Computed values

Task: estimate the DFT (r2SCAN) result for InAs (space group F-43m) (in biaxial tension in (100), equal strains in the plane, free along its normal).
Answer: in-plane normal stress component parallel to [010] at the stress maximum (positive if tensile) 8.58 GPa, normal stress along the in-plane direction transverse to [010] at the highest stress (tensile positive, compressive negative) 8.58 GPa, minimum In–As distance at maximum stress among atoms that are neighbors in the unstrained crystal 2.82 Å and longest In-As distance at maximum stress among pairs that are neighbours in the undeformed lattice 2.82 Å

Task: estimate the DFT (r2SCAN) result for NbN (space group Fm-3m) (in uniaxial strain normal to (111), lateral lattice held) (remark: in r2SCAN the structure is unstable, or nearly so, even before it's strained).
Answer: in-plane normal stress component parallel to [11̄0] at the stress maximum (positive if tensile) 29.0 GPa, normal stress along the in-plane direction transverse to [11̄0] at the highest stress (tensile positive, compressive negative) 29.0 GPa, minimum Nb–N distance at maximum stress among atoms that are neighbors in the unstrained crystal 2.66 Å and longest Nb-N distance at maximum stress among pairs that are neighbours in the undeformed lattice 2.66 Å

Q: What does DFT (r2SCAN) give for ZnO (zinc oxide) (space group P6₃mc) (wurtzite phase, (101̄0) biaxial tension, equal in-plane strains, zero stress normal to the plane) (remark: past the first instability in r2SCAN)?
A: The in-plane normal stress component parallel to [1̄21̄0] at the stress maximum (positive if tensile) is 18.6 GPa, the normal stress along the in-plane direction transverse to [1̄21̄0] at the highest stress (tensile positive, compressive negative) is 26.1 GPa, the minimum Zn–O distance at maximum stress among atoms that are neighbors in the unstrained crystal is 2 Å and the longest Zn-O distance at maximum stress among pairs that are neighbours in the undeformed lattice is 2.22 Å.

Task: estimate the DFT (r2SCAN) result for SiC (space group F-43m) (in biaxial tension in (110), equal strains in the plane, free along its normal).
Answer: in-plane normal stress component parallel to [001] at the stress maximum (positive if tensile) 48.6 GPa, normal stress along the in-plane direction transverse to [001] at the highest stress (tensile positive, compressive negative) 44.4 GPa, minimum Si–C distance at maximum stress among atoms that are neighbors in the unstrained crystal 1.94 Å and longest Si-C distance at maximum stress among pairs that are neighbours in the undeformed lattice 2.27 Å